Q: What does DFT-LDA give for a (112̄8)-oriented surface of VHf₃B₈ (space group P6/mmm)?
A: The surface energy γ is 3.34 J/m².

Task: estimate the ensemble Monte Carlo (on r2SCAN's valleys corrected by HSE06) result for ZnSnP₂ (zinc tin diphosphide) (space group P4̄m2) (bands: hse06, direction: fastest, kelvin: 300, field: 20, length: 50).
Answer: Monte Carlo electron mobility along the field 1700 cm² V⁻¹ s⁻¹

Q: What does r²SCAN give for a (112̄2)-oriented surface of Al₃Mg (space group P3m1)?
A: The surface energy γ is 0.84 J/m².

Task: estimate the r²SCAN result for a (1 1 0)-oriented surface of fluorite calcium difluoride.
Answer: surface energy γ 0.66 J/m²
In experiments on CaF2 (fluorite, Fm-3m), the surface energy is 0.45 J/m² (controlled cleavage).

Task: estimate the anisotropic Eliashberg theory in r2SCAN result for In₄HgTe₃ (space group P2/c).
Answer: anisotropic Eliashberg Tc (r2SCAN) 2.2 K

Q: What does HSE give for AlAgSeS (space group Cc)?
A: The ΔHf is -0.83 eV per atom.

Task: estimate the r2SCAN+D4, from the Fermi surface result for Pt₂Te (space group Cmcm).
Answer: average plasma frequency ωp 3.57 eV

Task: estimate the r²SCAN result for SrCaSnSi2 (space group Pnma).
Answer: density 3.99 g/cm³, decomposition energy (negative if stable) 118 meV/atom, atomisation energy per atom 3.75 eV per atom and electronic density of states at the Fermi level N(EF) 0.34 per eV per atom

Task: estimate the r2SCAN, averaged at 300 K, over all directions result for NH₄AlGeO₄ (space group Pna2₁).
Answer: ⟨mh*⟩ 6.56 mₑ

Q: What does phonons alone in r2SCAN, at 300 K give for AgAuZn2 (space group Fm-3m)?
A: The electron mean free path λ at 300 K (r2SCAN) is 13.7 nm.

Task: estimate the r2SCAN+rVV10 result for Na9Tl3Bi4 (space group Pm-3m).
Answer: B0 26 GPa

Q: What does r²SCAN give for a (1 1 0)-oriented surface of IrV₆Si (space group Pm3̄)?
A: The E_vac − EF is 4.13 eV.

Q: What does r²SCAN give for TaCaBaN₃ (space group C2/c)?
A: The density is 6.77 g/cm³, the decomposition energy (negative if stable) is -7 meV/atom and the atomisation energy per atom is 5.81 eV per atom.

Task: estimate the Boltzmann equation in PET-MAD, on a structure that the potential relaxed and DFT didn't result for ZnHgMgP₂ (space group I4₁/acd) (temperature: 300).
Answer: average κL at 300 K (MLIP, BTE) 0.41 W/m-K, phonon thermal conductivity in the direction of highest conductivity at 300 K from Boltzmann transport calculations with an ML potential 0.41 W/m-K, κL along the lowest-κ direction at 300 K (MLIP, BTE) 0.40 W/m-K, MLIP-based Boltzmann-transport lattice thermal conductivity anisotropy (highest/lowest direction) at 300 K 1.02, average isotopically pure lattice thermal conductivity at 300 K (BTE, machine-learning potential) 0.41 W/m-K and mean frequency-normalised phonon linewidth at 300 K from MLIP-based Boltzmann transport 5.81 %

Task: estimate the r²SCAN result for MgAl7O (space group P4/nmm).
Answer: ρλ product 9.0 10⁻¹⁶ Ω m², best-axis resistivity scaling figure of merit ρ0 × λ 6.0 10⁻¹⁶ Ω m², worst-axis ρλ product 788.6 10⁻¹⁶ Ω m² and spin polarization P of the electric current (P < 0 for minority spin) 0.00 %

Q: What does r2SCAN+D4 give for Zr₂AsTe₂ (space group R3̄m)?
A: The V/N is 26.5 Å^3/atom.

Task: estimate the r2SCAN+rVV10 result for ZnCdHg (space group Fmmm).
Answer: G 10 GPa and Young modulus 28 GPa

Task: estimate the r²SCAN result for a (1 0 1)-oriented surface of Ga₂Sr₂O₅ (space group Pbca).
Answer: surface energy γ 1.17 J/m²

Task: estimate the Boltzmann transport at a constant relaxation time (r2SCAN's bands fitted to HSE06's, with spin-orbit coupling) result for ZnGaAlGeN4 (space group I-4) (temperature: 600, bands: hse06, doping: 21).
Answer: maximum n-type power factor at 600 K (τ = 10 fs) 5.6 μW/(cm K²), doping-optimised n-type power factor along the most favourable axis at 600 K for a 10 fs scattering time 5.7 μW/(cm K²), thermoelectric power for 10²¹ holes/cm³ at 600 K assuming a constant relaxation time 184 μV K⁻¹, hole conductivity effective mass at p = 10²¹ cm⁻³ and 600 K 1.25 mₑ, Nv*K* (p = 10²¹ cm⁻³, T = 600 K) 6.1 and peak thermoelectric power factor (PF) for holes at 600 K with a constant relaxation time of 10 fs 76.2 μW/(cm K²)

Task: estimate the r²SCAN result for PtSe (space group P42/mmc).
Answer: phononic thermal conductivity κph parallel to the crystallographic a axis at 300 K from the BTE at the r2SCAN level 39.62 W/m-K, b-axis κl at T = 300 K obtained by solving the BTE with the r²SCAN functional 39.62 W/m-K, lattice thermal conductivity along [001] at 300 K obtained by solving the BTE with r2SCAN force constants 34.49 W/m-K, phonon mean free path at 50% cumulative lattice thermal conductivity at 300 K (BTE, r2SCAN) 180.0 nm, direction-averaged phonon thermal conductivity of the isotopically pure crystal at 300 K from the Boltzmann transport equation with r2SCAN 38.91 W/m-K and four-phonon contribution to the total scattering rate of heat-carrying phonons at 300 K (r2SCAN) 9 %

Q: What does Boltzmann equation in r2SCAN+U give for spinel In₂MnO₄ (temperature: 300, grain: 50) (remark: without scattering by spins)?
A: The directionally averaged κL at 300 K (BTE, r2SCAN+U) is 20.01 W/m-K, the lattice thermal conductivity along the least conductive direction at 300 K (BTE, r2SCAN+U) is 20.01 W/m-K, the lattice thermal conductivity anisotropy κ_max/κ_min at 300 K (r2SCAN+U, BTE) is 1.00 and the average κ_lat (r2SCAN+U, 300 K, grain size 50 nm) is 5.9 W/m-K.

Q: What does r²SCAN give for MgNi3C (space group Pm-3m)?
A: The ΔHf is -0.11 eV per atom.

Task: estimate the r²SCAN result for NaCaAt3 (space group R3c).
Answer: density 5.37 g/cm³ and decomposition energy (negative if stable) 38 meV/atom

Q: What does the Boltzmann equation for a metal (r2SCAN, scaled by Ziman's formula, with PBEsol's spin-orbit correction) give for Be₄PtPd (space group F222) (spin-orbit: if heavy)?
A: The ρph(77 K) from Ziman's formula (r2SCAN, with any SOC correction) is 1.70 μΩ cm.